compound; space group; theory; remark; mixing enthalpy with respect to P4mm Mn2Fe3Ni3 and P4mm Co2Fe3Ni3 [meV/atom]
MnCo3Fe6Ni6; I4mm; HSE06; doubtful: it includes the strain energy of another functional's geometry; 28.49